When the reaction OH(surface) + 1/2 Br2(g) → Br(surface) + 1/2 O2(g) + 1/2 H2(g) on wurtzite ZnO(0001), hydroxylated at 5.6 bridging OH per nm², with Br substituted for 0.9 OH per nm² (1.08 nm² surface cell) is calculated with r²SCAN+rVV10 (remark: not checked against measurements; a rebuilt layer, which a real surface needn't reach; the polar slab has an unscreened field), the mean ΔE_rxn from zero up to this coverage is 0.51 eV. We ran (RPA+rSE)@PBEsol//r²SCAN+rVV10 on the reaction HCl(g) → HCl(surface, split or whole) on rearranged form of amorphous SiO2 with OH, after adsorbing 2.8 HCl per nm² (1.45 nm² cell) (remark: not checked against measurements; a rebuilt layer, which a real surface needn't reach; one patch of a glass that a learned potential made) and found that its mean ΔE_rxn from zero up to this coverage is -0.45 eV. When the reaction OH(surface) + 1/2 Br2(g) → Br(surface) + 1/2 O2(g) + 1/2 H2(g) on hydroxylated monoclinic HfO2(001), with 7.6 bridging OH per nm², after replacing 5.7 OH per nm² by Br (1.05 nm² cell) is calculated with RPBE//r²SCAN+rVV10 (remark: not checked against measurements), the mean ΔE_rxn from zero up to this coverage is 2.01 eV. When the reaction HF(g) → HF(surface, split or whole) on OH-terminated a-InGaZnO4 with 5.2 HF/nm² adsorbed (rearranged structure) (1.16 nm² surface cell) is calculated with RPBE//r²SCAN+rVV10 (remark: not checked against measurements; a rebuilt layer, which a real surface needn't reach; one patch of a glass that a learned potential made), the mean ΔE_rxn from zero up to this coverage is -0.74 eV and the average reaction energy from 3.4 per nm² to this coverage is -0.73 eV.